Calculated properties

When LaBrI2 (P2_1/m, No. 11) is calculated with r2SCAN, the static dielectric constant κ is 10.3.
We ran r2SCAN on Y3Zn2CdIn6 (C2/m) (-1% uniaxial strain along [010]) (remark: without LO-TO splitting) and found that its highest-frequency Γ mode without LO–TO splitting is 190 1/cm.